Computed values

With PBE, we obtain for a neutral Ge-on-Si antisite (site 2 of 6) in SiGe (space group P1) (36-atom cell) a mean radial shift ⟨Δr⟩ of the defect's first neighbours (negative if inward) of 0.044 angstrom and a largest atomic shift in the host crystal of 0.045 angstrom.
Calculations on a neutral Se vacancy (site 2 of 3) in TaWSSe3 (space group P3m1) (24-atom cell) with r²SCAN+D3(BJ) yield a mean radial shift ⟨Δr⟩ of the defect's first neighbours (negative if inward) of -0.051 angstrom and a largest atomic shift in the host crystal of 0.058 angstrom.
Calculations on neutral Se on the S site in Cd$_{3}$SSe$_{2}$ (space group P-3m1) (24 atoms per supercell) with PBEsol yield a mean radial shift ⟨Δr⟩ of the defect's first neighbours (negative if inward) of 0.050 angstrom and a largest atomic shift in the host crystal of 0.050 angstrom.
With PBE+D3(BJ), we obtain for neutral S on the Sb site (3-fold site) in Sb$_{2}$S$_{3}$ (space group C2/m) (30 atoms per supercell) a mean radial shift ⟨Δr⟩ of the defect's first neighbours (negative if inward) of -0.040 angstrom and a largest atomic shift in the host crystal of 0.377 angstrom.